* gas-phase reaction Si(allyl)H3 → SiH3 + allyl: ωB97M(2)//PBE0-D3(BJ) (remark: not checked against measurements) bond dissociation enthalpy at 298 K 307.0 kJ/mol
* gas-phase reaction Si(SiH3)Cl3 → Si(SiH3)Cl2 + Cl: CCSD(T)//PBE0-D3(BJ) bond dissociation enthalpy at 298 K 444.4 kJ/mol
* gas-phase reaction SnH2(NCMe) → SnH2 + MeCN, NCMe: acetonitrile: r2SCAN-D4//PBE0-D3(BJ) (remark: not checked against measurements) bond dissociation enthalpy at 298 K 67.4 kJ/mol
* the gas-phase reaction ScCl2(NCO) → ScCl2 + NCO: PBE0-D3(BJ) (remark: not checked against measurements) bond dissociation enthalpy at 298 K 495.3 kJ/mol, reaction entropy at 298 K and 1 bar 157 J/(mol K)
* gas-phase reaction InMe3(NH3) → InMe3 + NH3: PBE0-D3(BJ) (remark: this method missed its lab check) bond dissociation enthalpy at 298 K 59.5 kJ/mol, reaction entropy at 298 K and 1 bar 129 J/(mol K)
* gas-phase reaction Y(iPrCp)3 → Y(iPrCp)2 + iPrCp: ωB97M(2)//PBE0-D3(BJ) (remark: not checked against measurements) bond dissociation enthalpy at 298 K 404.5 kJ/mol
* gas-phase reaction Ir(hfac)(chd) → Ir(chd) + hfac, chd: 1,3-cyclohexadiene, hfac: hexafluoroacetylacetonato: ωB97M-V//PBE0-D3(BJ) (remark: not checked against measurements) bond dissociation enthalpy at 298 K 532.5 kJ/mol, reaction Gibbs energy, Δ_rG, at T = 298 K and p = 1 bar 464 kJ/mol, reaction Gibbs energy, Δ_rG, at T = 500 K and p = 1 bar 415 kJ/mol, reaction Gibbs energy, Δ_rG, at T = 700 K and p = 1 bar 367 kJ/mol
* gas-phase reaction Zn(OiPr)2 → Zn(OiPr) + OiPr: PBE0-D3(BJ) (remark: not checked against measurements) bond dissociation enthalpy at 298 K 338.3 kJ/mol, reaction entropy at 298 K and 1 bar 184 J/(mol K)
* gas-phase reaction Si(OH)(OMe)3 → Si(OH)(OMe)2 + OMe: r2SCAN-D4//PBE0-D3(BJ) (remark: not checked against measurements) bond dissociation enthalpy at 298 K 480.2 kJ/mol
* the gas-phase reaction ScCl2(NHMe) → ScCl2 + NHMe: PBE0-D3(BJ) (remark: not checked against measurements) bond dissociation enthalpy at 298 K 383.7 kJ/mol, reaction entropy at 298 K and 1 bar 165 J/(mol K)
* the gas-phase reaction ZrMeCl3 → ZrMeCl2 + Cl: ωB97M-V//PBE0-D3(BJ) in PySCF (remark: not checked against measurements) bond dissociation enthalpy at 298 K 496.1 kJ/mol
* the gas-phase reaction GaCl2(NC4H8) → GaCl2 + NC4H8, NC4H8: pyrrolidino: ωB97M(2)//PBE0-D3(BJ) (remark: not checked against measurements) bond dissociation enthalpy at 298 K 313.3 kJ/mol